a-InGaZnO4 with 6.9 surface OH sites per nm², band of the In-O stretch of OH bonded to Ga and In (mixed with the Ga-O stretch of OH bonded to Ga and In; one mode per cell) at the reacting site before the step O-H* + O-AlMe2* → (O)2AlMe* + CH4 (earlier: AlMe3 monomer binds at O-H and loses Me as CH4), 1.2 nm² surface cell | r2SCAN+rVV10 (remark: one small patch, and a learned potential made the glass; noisy force constants) | Cartesian interatomic force constant along the bond: 9.3 eV/Å²